First-principles data

Task: estimate the DFT-r2SCAN result for CaLa2Bi2 [I4/mmm].
Answer: bulk elastic modulus 46 GPa

Q: What does r²SCAN+rVV10 give for Pd5Cd3 [I4/mmm]?
A: The bulk elastic modulus is 149 GPa.